Calculated properties

Formula, Space group, Method, Result
K2TiF6, P-3m1, r²SCAN, mean net atomic charge of K from Bader analysis 0.91 e; mean net atomic charge of Ti from Bader analysis 2.53 e; mean net atomic charge of F from Bader analysis -0.73 e
tetragonal V2CrRu, P4/mmm, r²SCAN, mean net atomic charge of V from Bader analysis 0.82 e; mean net atomic charge of Cr from Bader analysis -0.10 e; mean net atomic charge of Ru from Bader analysis -1.54 e
orthorhombic Cs2CeBr5, Pnma, r2SCAN+U, mean net atomic charge of Cs from Bader analysis 0.85 e; mean net atomic charge of Ce from Bader analysis 2.02 e; mean net atomic charge of Br from Bader analysis -0.74 e
tetragonal La2Zn4Ga3Al, P-4m2, r²SCAN, mean net atomic charge of La from Bader analysis 1.45 e; mean net atomic charge of Zn from Bader analysis -0.50 e; mean net atomic charge of Ga from Bader analysis -0.52 e; mean net atomic charge of Al from Bader analysis 0.67 e
Ti8ZnSb2, C2/m, r²SCAN, mean net atomic charge of Ti from Bader analysis 0.58 e; mean net atomic charge of Zn from Bader analysis -1.39 e; mean net atomic charge of Sb from Bader analysis -1.61 e
orthorhombic Y3Zn2Ga9, Immm, r²SCAN, mean net atomic charge of Y from Bader analysis 1.56 e; mean net atomic charge of Zn from Bader analysis -0.22 e; mean net atomic charge of Ga from Bader analysis -0.47 e
Na3Ca2RuO6, C2/m, r²SCAN, mean net atomic charge of Na from Bader analysis 0.86 e; mean net atomic charge of Ca from Bader analysis 1.53 e; mean net atomic charge of Ru from Bader analysis 2.05 e; mean net atomic charge of O from Bader analysis -1.28 e
NiPd7Cu4, P-1, r²SCAN, mean net atomic charge of Ni from Bader analysis 0.39 e; mean net atomic charge of Pd from Bader analysis -0.19 e; mean net atomic charge of Cu from Bader analysis 0.24 e
monoclinic K2MgSnCl6, P21/c, r2SCAN+rVV10, mean net atomic charge of K from Bader analysis 0.87 e; mean net atomic charge of Mg from Bader analysis 1.74 e; mean net atomic charge of Sn from Bader analysis 1.36 e; mean net atomic charge of Cl from Bader analysis -0.81 e
monoclinic MnTi2S6, C2/m, r2SCAN+rVV10, mean net atomic charge of Mn from Bader analysis 1.33 e; mean net atomic charge of Ti from Bader analysis 1.86 e; mean net atomic charge of S from Bader analysis -0.84 e
tetragonal RbI2, I4/mmm, r2SCAN+rVV10, mean net atomic charge of Rb from Bader analysis 0.83 e; mean net atomic charge of I from Bader analysis -0.42 e
hexagonal Hf6AgAs2, P-62m, r²SCAN, mean net atomic charge of Hf from Bader analysis 0.95 e; mean net atomic charge of Ag from Bader analysis -1.97 e; mean net atomic charge of As from Bader analysis -1.87 e